Calculated properties

r²SCAN gives the dilute limit of Sr doping in TiAlN2 (#166) a heat of solution of Sr of 2.23 eV, a heat of solution of Sr at saturation of 3.75 eV and a change of volume by one atom of Sr of 13.6 Å³.